Formula  Space group  Case  Functional  Remark  Result
CuBC4N4  P-43m  Ga substituting for N, 1 in 16  LDA+U  doubtful  calculated largest gap near E_F 1.892 eV
WMoTe4  P-6m2  Se substituting for Te (next to 3 Mo), 1 in 16  r²SCAN+rVV10  -  calculated largest gap near E_F 0.875 eV; calculated E_gap (HOMO-LUMO) 0.875 eV
Cd6HgTe7  R3m  neutral Cd_Te (site 2 of 7), 42 atoms per supercell  r²SCAN+D4  doubtful  calculated largest gap near E_F 0.534 eV
pyrite-type SiN2  -  Cd_Si, 25% Cd-doped  DFT-PBEsol  -  calculated largest gap near E_F 3.119 eV; calculated E_gap (HOMO-LUMO) 0.000 eV
Cd4Zn4Se7Te  Pm  Au substituting for Zn (site 4 of 4), 1 in 8  AK13  -  calculated largest gap near E_F 1.568 eV; calculated E_gap (HOMO-LUMO) 0.000 eV
NaSrCuF6  P312  neutral Sr_i, 27 atoms per supercell  DFT-HSE06  doubtful  calculated largest gap near E_F 2.820 eV
Cd3ZnS2Te2  P3m1  -  DFT-HSE06  -  calculated largest gap near E_F 0.963 eV; calculated E_gap (HOMO-LUMO) 0.963 eV
YZnGeN3  Cc  Ga_Ge, 1/6 substitution  DFT-PBEsol  -  calculated largest gap near E_F 2.170 eV; calculated E_gap (HOMO-LUMO) 0.000 eV